Computed values

Mg3Y3RhCuZn (P-62c) (+2.25% shear strain between [1-100] and [11-20]) was studied in PET-MAD-S 1.6 (machine-learned potential), where its E_strain equals 0.937 meV/atom and its stress in shear equals 0.604 GPa.
Within PET-MAD-S 1.6 (machine-learned potential), Bi2AlS4I (C2/m) (+2% biaxial strain in the (001) plane, other dimensions held) is found to have an E_strain of 6.137 meV/atom and an average in-plane stress (tensile positive) of 1.793 GPa.
Within SevenNet-0 (machine-learned potential), MgCd3SSe3 (P3m1) (-4.5% biaxial strain in the (0001) plane) is found to have an E_strain of 28.12 meV/atom and an average in-plane stress (tensile positive) of -3.550 GPa.
Within GGA-PBEsol, Mn2Fe9Co (P-6m2) (-4.5% uniaxial strain along [0001], other dimensions held) (remark: doubtful) is found to have an E_strain of 45.71 meV/atom and a σ (uniaxial, tension positive) of -34.48 GPa.
Within GGA-PBEsol, PtNi4 (I4/m) (+0.8% biaxial strain in the (001) plane) is found to have an E_strain of 1.201 meV/atom and an average in-plane stress (tensile positive) of 2.023 GPa.
Ba2SnTe3 (C2/c) (+0.75% biaxial strain in the (001) plane) was studied in MACE-MPA-0 (machine-learned potential), where its E_strain equals 0.778 meV/atom and its average in-plane stress (tensile positive) equals 0.400 GPa.
ε1-Cu3Ge (-2% uniaxial strain along [100]) was studied in PET-MAD-S 1.6 (machine-learned potential), where its E_strain equals 2.233 meV/atom and its σ (uniaxial, tension positive) equals -2.907 GPa.
Fe3Al (Fm-3m) (+2% biaxial strain in the (111) plane) was studied in PET-OMat-S (machine-learned potential), where its E_strain equals 9.517 meV/atom and its average in-plane stress (tensile positive) equals 6.186 GPa.
Within MACE-MPA-0 (machine-learned potential), Zr3Ta4C7 (R3m) (-3% biaxial strain in the (0001) plane) is found to have an E_strain of 44.17 meV/atom and an average in-plane stress (tensile positive) of -20.42 GPa.
Sr12Si3GeO4 (Pm) (+1.5% uniaxial strain along [001]) was studied in PET-OMat-S (machine-learned potential), where its E_strain equals 1.172 meV/atom and its σ (uniaxial, tension positive) equals 0.907 GPa.
Within MACE-MPA-0 (machine-learned potential), MgWN2 (P63/mmc) (+2% biaxial strain in the (0001) plane, other dimensions held) is found to have an E_strain of 10.59 meV/atom and an average in-plane stress (tensile positive) of 8.038 GPa.
Within PET-MAD-S 1.6 (machine-learned potential), LiAgIn2Se4 (I-4) (+2% biaxial strain in the (100) plane, other dimensions held) is found to have an E_strain of 5.522 meV/atom and an average in-plane stress (tensile positive) of 1.564 GPa.
Within GGA-PBEsol, ScGaAlN3 (P3m1) (+1.8% shear strain between [0001] and [11-20]) is found to have an E_strain of 1.157 meV/atom and a stress in shear of 2.130 GPa.
Cu3PSe4 (Pmn21) (+1% uniaxial strain along [100]) was studied in r²SCAN, where its E_strain equals 0.455 meV/atom and its σ (uniaxial, tension positive) equals 0.795 GPa.
CdZnTe2 (R3m) (-3% biaxial strain in the (0001) plane) was studied in optB88-vdW, where its E_strain equals 13.79 meV/atom and its average in-plane stress (tensile positive) equals -2.348 GPa.
Within rev-vdW-DF2, Mo2STe3 (P3m1) (+3% biaxial strain in the (0001) plane) is found to have an E_strain of 20.69 meV/atom and an average in-plane stress (tensile positive) of 4.563 GPa.
Hf4TeSe3 (C2) (-0.8% biaxial strain in the (010) plane) was studied in SCAN+rVV10, where its E_strain equals 1.940 meV/atom and its average in-plane stress (tensile positive) equals -1.988 GPa.
Within MEAM (force field), WNi7 (Fm-3m) (+2.4% uniaxial strain along [111]) is found to have an E_strain of 7.592 meV/atom and a σ (uniaxial, tension positive) of 8.766 GPa.
V2Cr3 (I4/mmm) (-3% biaxial strain in the (001) plane, other dimensions held) was studied in PET-OMat-S (machine-learned potential), where its E_strain equals 38.42 meV/atom and its average in-plane stress (tensile positive) equals -18.25 GPa.
Sn2Ta2O7 (C2/m) (+3% biaxial strain in the (001) plane, other dimensions held) was studied in PET-OMat-S (machine-learned potential), where its E_strain equals 14.59 meV/atom and its average in-plane stress (tensile positive) equals 4.970 GPa.
Within MACE-MPA-0 (machine-learned potential), In4GaN5 (I4/m) (-0.8% uniaxial strain along [100]) is found to have an E_strain of 0.521 meV/atom and a σ (uniaxial, tension positive) of -1.709 GPa.
Within EAM (force field), Au3Cu7 (C2/m) (+1.2% uniaxial strain along [100]) is found to have an E_strain of 0.752 meV/atom and a σ (uniaxial, tension positive) of 1.500 GPa.
CuInBr4 (C2/m) (+2.4% biaxial strain in the (100) plane, other dimensions held) was studied in PET-MAD-S 1.6+D3(BJ) (machine-learned potential), where its E_strain equals 6.881 meV/atom and its average in-plane stress (tensile positive) equals 1.657 GPa.
Within r²SCAN, Ti6CoPt (I4/mmm) (+1% biaxial strain in the (001) plane) is found to have an E_strain of 1.905 meV/atom and an average in-plane stress (tensile positive) of 2.014 GPa.
CoNiSi2 (P2_1) (+3.6% biaxial strain in the (010) plane, other dimensions held) was studied in PET-OMat-S (machine-learned potential), where its E_strain equals 35.38 meV/atom and its average in-plane stress (tensile positive) equals 12.87 GPa.
Co2WSi3 (P-4m2) (+1.6% biaxial strain in the (001) plane) was studied in r²SCAN, where its E_strain equals 8.022 meV/atom and its average in-plane stress (tensile positive) equals 5.942 GPa.
Within PET-OMAD-S (machine-learned potential), SiC (P3m1) (-2% uniaxial strain along [1-100]) is found to have an E_strain of 5.699 meV/atom and a σ (uniaxial, tension positive) of -8.848 GPa.
Within PET-OMat-S (machine-learned potential), Si7Ge2Sn5 (R3m) (-1.6% biaxial strain in the (10-10) plane) is found to have an E_strain of 5.372 meV/atom and an average in-plane stress (tensile positive) of -2.064 GPa.
Rb2Al2BiAsH2 (Pm) (-1.6% uniaxial strain along [010]) was studied in r²SCAN, where its E_strain equals 1.255 meV/atom and its σ (uniaxial, tension positive) equals -0.937 GPa.
Within r²SCAN, UBi2O6 (P-3m1) (+1.5% biaxial strain in the (0001) plane, other dimensions held) is found to have an E_strain of 7.025 meV/atom and an average in-plane stress (tensile positive) of 5.207 GPa.
Within PET-OMat-S (machine-learned potential), BaSr2CaS4 (Cmmm) (-1% biaxial strain in the (001) plane) is found to have an E_strain of 1.731 meV/atom and an average in-plane stress (tensile positive) of -0.999 GPa.
Ga5Al2As5Sb2 (R3m) (+3% uniaxial strain along [0001]) was studied in r²SCAN, where its E_strain equals 8.329 meV/atom and its σ (uniaxial, tension positive) equals 3.637 GPa.